Calculated properties

With MACE-MPA-0 (machine-learned potential), we obtain for monoclinic TaBiBa<sub>2</sub>O<sub>6</sub> a relative energy E<sub>rel</sub> (reference: Fm-3m structure) of -15.39 meV atom⁻¹.
With DFT (LDA), we obtain for AuPF6 (space group F-43m) (remark: doubtful: it includes the strain energy of another functional's geometry) a relative energy E<sub>rel</sub> (reference: Fm-3m structure) of -39.84 meV atom⁻¹.
With SevenNet-0 (machine-learned potential), we obtain for PtNiAl2 (space group P4/mmm) (remark: doubtful: it relaxed to a cell whose proportions differ from the given one's by over 8%) a relative energy E<sub>rel</sub> (reference: Fm-3m structure) of 28.07 meV atom⁻¹.
With WC, we obtain for Cu<sub>2</sub>Ge (space group P4/nmm) (remark: doubtful: it includes the strain energy of another functional's geometry) a relative energy E<sub>rel</sub> (reference: Fm-3m structure) of -125.4 meV atom⁻¹.
Calculations on Cu<sub>2</sub>LuMg (space group Amm2) with r2SCAN-L (remark: doubtful: it includes the strain energy of another functional's geometry) yield a relative energy E<sub>rel</sub> (reference: Fm-3m structure) of 25.17 meV atom⁻¹.
Calculations on Cs2SnCl6 (space group I4/mmm) (started as P21/c) with DFT-r2SCAN yield a relative energy E<sub>rel</sub> (reference: Fm-3m structure) of 0.01 meV atom⁻¹.